Calculated properties

Formula & Space group & Functional & Result \\
\hline
potassium fluorotrioxochromate(VI) & P1, triclinic & r2SCAN shifted to the HSE06 gap & index of refraction at 589 nm along a principal axis tilted 51° from b 1.75; n (λ = 589 nm, E at 20° to a) 1.87; refractive index (589 nm, 23° from c) 1.97 \\
Hg$_{3}$Ta$_{2}$(SO$_{4}$)F$_{10}$ & Fdd2, orthorhombic & r2SCAN+rVV10 shifted to the HSE06 gap & n$_{a}$(589 nm) 2.04; refractive index n$_{b}$ at 589 nm 2.06; refractive index n$_{c}$ at 589 nm 1.75 \\
TlSrBr$_{3}$ & P2$_{1}$/m, monoclinic & r2SCAN+rVV10 shifted to the HSE06 gap & refractive index (589 nm, 20° from c) 1.93; refractive index n$_{b}$ at 589 nm 1.95; n (λ = 589 nm, E at 24° to a) 1.97 \\
WMoSe$_{2}$S$_{2}$ & P$\bar{6}$m2, hexagonal & r2SCAN+rVV10 shifted to the HSE06 gap & ordinary refractive index at 589 nm 4.83; refractive index n$_{c}$ at 589 nm 3.34 \\
Pd$_{2}$Te$_{3}$ & Pmmn, orthorhombic & r2SCAN+rVV10 shifted to the HSE06 gap & n$_{a}$(589 nm) 4.16; refractive index n$_{b}$ at 589 nm 4.70; refractive index n$_{c}$ at 589 nm 3.71 \\
K$_{3}$Al$_{2}$P$_{3}$ & P2$_{1}$/m, monoclinic & r2SCAN+rVV10 shifted to the HSE06 gap & n (λ = 589 nm, E nearly ⊥ bc) 2.54; refractive index (589 nm, 8° from c) 2.67; refractive index n$_{b}$ at 589 nm 2.77 \\
YZnAsO & P4/nmm, tetragonal & r2SCAN shifted to the HSE06 gap & ordinary refractive index at 589 nm 3.51; refractive index n$_{c}$ at 589 nm 3.16 \\
Cs3ErPr2Te6 & C2/m & r2SCAN+rVV10 shifted to the HSE06 gap & refractive index at 589 nm normal to the ab plane 2.62; refractive index n$_{b}$ at 589 nm 2.88; n$_{a}$(589 nm) 2.88 \\